{"compound": "tetragonal TiZrSrBaO6", "space_group": "P4_2/m", "system": "substitutional vanadium on the Zr site, sublattice concentration 1/4", "method": "r2SCAN", "substitution energy [eV]": 3.08}